Calculations on rhombohedral SnCd₃Cu₉Sb₃Se₁₃ (space group #146) with HSE06 yield a theoretical band gap of 1.8 eV.
Calculations on LiYZnAs2 (space group P3m1) with r²SCAN yield a theoretical band gap of 0.7 eV.
Calculations on monoclinic Al₂BeMgSrN₄ (space group #10) with HSE06 yield a theoretical band gap of 3.9 eV.
Calculations on cubic ScMgRuAu intermetallic (space group #216) with PBEsol yield a theoretical band gap of 0.0 eV.
With HSE06, we obtain for triclinic Al₆Be₆C₃Se₅S₄ (space group #1) a theoretical band gap of 2.5 eV.
With r2SCANh, we obtain for CdGe4Te4Se (space group P3m1) a theoretical band gap of 1.2 eV.
Calculations on cubic ruthenium palladium arsenide (RuPdAs₆) (space group #201) with r²SCAN yield a theoretical band gap of 0.0 eV.
With r2SCAN+rVV10, we obtain for Ba3PbTe4 (space group Cmcm) a theoretical band gap of 1.9 eV.
With r²SCAN, we obtain for rhombohedral GaInAsTe (space group #160) a theoretical band gap of 0.0 eV.
With HSE06, we obtain for K2TaNbO4 (space group P-6m2) a theoretical band gap of 1.6 eV.
With r²SCAN, we obtain for tetragonal Sc₂PdAu₃ intermetallic (space group #99) a theoretical band gap of 0.0 eV.
With DD-RSH-CAM with spin-orbit coupling, we obtain for monoclinic In₂Ag₂SeS₃ (space group #5) a theoretical band gap of 1.8 eV.
Calculations on orthorhombic InSeCl (space group #58) with HSE06+D3 yield a theoretical band gap of 2.7 eV.
Calculations on monoclinic lithium gold titanium oxide (Li₅Au₃Ti₄O₁₂) (space group #12) with HSE06 yield a theoretical band gap of 1.9 eV.
With HSE06, we obtain for orthorhombic Pt₇I₈Br₆ (space group #64) a theoretical band gap of 0.6 eV.
With HSE06, we obtain for tetragonal palladium platinum sulfide (Pd₂PtS₃) (space group #131) a theoretical band gap of 1.1 eV.